formula  symmetry  system  method  remark  result
a-InGaZnO (In:Ga:Zn = 1:2:1)  -  In atom (bonded to 6 O; 3.28 Å from the defect) at an O vacancy holding one H (charge -1; as H on metal; the missing O was bonded to 1 In, 2 Ga and 1 Zn; nearest metals Ga at 1.8 Å, In at 2.0 Å, In at 2.2 Å, Zn at 2.5 Å and In at 3.2 Å)  r2SCAN meta-GGA  not checked against measurements; a learned potential made the glass; the structure isn't a minimum in HSE06; metals trap two of the electrons, and in HSE06 such forms are almost never as stable as charge +1; without the cell's charged background, about 0.2 eV higher per unit of positive charge; with the core hole its sign may differ  ΔE_B(In 1s, initial state) with respect to the pristine-film In average -0.27 eV; initial-state In 1s core-level binding energy shift relative to the same atom in the defect-free structure -0.10 eV
a-InGaZnO (In:Ga:Zn = 2:1:1)  -  In atom (bonded to 5 O; 3.81 Å from the defect) at interstitial H (charge -1; as H on metal; nearest metals In at 1.9 Å, In at 2.0 Å, Ga at 3.2 Å, Ga at 3.3 Å and In at 3.3 Å)  r2SCAN meta-GGA  not checked against measurements; a learned potential made the glass; usually not the lowest form at this charge; without the cell's charged background, about 0.2 eV higher per unit of positive charge; with the core hole its sign may differ  ΔE_B(In 1s, initial state) with respect to the pristine-film In average 0.04 eV; initial-state In 1s core-level binding energy shift relative to the same atom in the defect-free structure -0.09 eV
Ru  No. 225  scandium on a ruthenium site at a coherent twin boundary (CTB) on (111)  r2SCAN meta-GGA  -  Q_Bader(Sc), site nearest the fault plane 1.50 e; nearest-neighbour distance of Sc at the site closest to the fault plane 2.709 Å; Bader charge of Sc far from the fault 1.53 e; nearest-neighbor distance of Sc far from the fault 2.754 Å; relaxation volume Ω_rel in the bulk-like region distant from the fault 6.0 Å³
gas-phase dissociative ionization e⁻ + dmp → (CH3)2NCH2CH2CH + H⁺ + 2 e⁻  -  parent molecule: 3-dimethylaminopropyl radical  B2GP-PLYP-D3(BJ)//ωB97X-D3(BJ)  not checked against measurements; a ground state's spin is unsure  reaction threshold energy from thermochemistry at 0 K 18.14 eV
OH-covered amorphous HfO2 (6.7 nm⁻²)  -  etch step HF(g) → F (on 1 Hf) + H (on 1 O) (HF splitting its H-F bond, starting over Hf and O), periodic surface cell, 1.19 nm² in area  r²SCAN+rVV10  not checked against measurements; one patch of a glass that a learned potential made; other bonds change too  reaction energy ΔE for the same dissociation step (most stable product found relative to the isolated reactants, possibly bonded differently than in the equation) -1.18 eV
interstitial N inside the layer in free-standing monolayer 2H-WS2  -  -  HSE06 hybrid DFT  the same atoms are lower as another defect; not checked against measurements  neutral defect formation energy referenced to N2 gas 4.22 eV
a-InGaZnO (In:Ga:Zn = 3:1:2)  -  O atom (bonded to 1 In, 1 Ga and 2 Zn; 3.56 Å from the defect) at interstitial H (charge -1; as a hydroxyl; nearest metals Ga at 2.4 Å, In at 2.6 Å, Zn at 2.7 Å, In at 2.7 Å and In at 2.9 Å)  HSE06 on r²SCAN geometries  such values missed their lab check; a learned potential made the glass; metals trap two of the electrons, and in HSE06 such forms are almost never as stable as charge +1; includes a lasting rearrangement of the glass  electric quadrupole coupling constant C_Q of the O-17 nucleus -2.09 MHz
RhSr2  No. 225  r2SCAN lattice parameters and atomic positions  HSE06 hybrid DFT  the lattice has imaginary phonons at 295 K in one or more functionals  ballistic-limit conductance per cross-sectional area, current crossing the (001) plane 0.409 ×10¹⁵ S/m²; ballistic-limit conductance per cross-sectional area, current crossing the (110) plane 0.443 ×10¹⁵ S/m²; ballistic-limit conductance per cross-sectional area, current crossing the (111) plane 0.467 ×10¹⁵ S/m²
SnS-type monolayer SnS  -  under +2% uniaxial strain along the zigzag direction, armchair lattice constant fixed, relaxed from a polar initial structure  r²SCAN+rVV10  not checked against measurements  a_armchair 4.336 Å; length of the zigzag lattice vector 4.044 Å; thickness measured from the bottom atomic plane to the top atomic plane 2.93 Å; polar metal displacement (armchair direction) 0.439 Å; in-plane electric polarisation (P_2D) 334 pC/m; cation effective charge over the full polar displacement 4.2 e
2×1-reconstructed Si(100) slab with both atoms of every dimer singly H-terminated  -  N atom (in C9H17HfN2; bonded to 2 C and Hf; one of 2 alike) of the adsorbed product of the step Si-H* + HfCp(NMe2)3 → Si-Hf(C5H5)(NMe2)2* + HNMe2, θ = 0.85 nm⁻²  r²SCAN ΔSCF on r²SCAN+rVV10 geometries  not checked against measurements; the product may have lower forms  XPS N 1s chemical shift referenced to N bonded to 2 C and one Hf in gaseous tris(dimethylamido)cyclopentadienylhafnium -0.23 eV; initial-state component of the N 1s chemical shift with respect to N with one Hf and 2 C neighbours in cyclopentadienyl tris(dimethylamino)hafnium vapour 1.09 eV; N 1s XPS shift, final-state part (ref. N bonded to 2 C and 1 Hf in HfCp(NMe2)3 gas) -1.32 eV
loss of H⁺ from [MoO(H2O)5]²⁺ to form [Mo(OH)3(H2O)3]⁺ in aqueous solution  -  -  PBE0-D3(BJ)/SMD//B3LYP-D4 with no outer waters and a literature proton hydration energy  the same calculation in ωB97M-V/SMD missed its lab check; the method's mean absolute error on like measurements is 4.1 log units  acid dissociation exponent at 25 °C -0.8
clean Si-Co-Si trilayer-terminated CoSi2(111)  -  intact adsorbed HNMe2, θ = 0.91 nm⁻²  r²SCAN on r²SCAN+rVV10 geometries  -  electron work function (EWF) with adsorbate 4.02 eV
amorphous Al2O3 with 7.2×10¹⁴ OH/cm²  -  MoO2Cl2 adsorbed on a full inhibitor layer of tris(dimethylamino)(methyl)silane (bound by SiMe(NMe2)3 + H* → SiC5H15N2* + C2H7N; 1.8 per nm²), 1.11 nm² of surface per supercell  rev-vdW-DF2//r²SCAN+rVV10  not checked against measurements; one patch of a glass that a learned potential made; the slab has a lower form  energy of molecular adsorption, with negative values meaning bound -1.04 eV
restructured pre-fluorinated rutile TiO2(110) carrying terminal and bridge-bonded F, following adsorption of 1.7 HF molecules per nm²  -  periodic surface cell, 1.15 nm² in area  r²SCAN+rVV10  a rebuilt layer, which a real surface needn't reach; sensitive to the slab's thickness  back-bond scission count per cell 10
gaseous CH2ClBr  -  name: bromochloromethane  ωB97M-V//ωB97X-D3(BJ)  -  energy of the relaxed cation relative to the cation at the neutral geometry -0.35 eV
Ir  Fm-3m  jump of one solute Pd atom into a neighboring Ir vacancy, 2.72 Å jump with fractional vector 0, 0.5, 0.5  r2SCAN meta-GGA  not checked against measurements  migration barrier 1.57 eV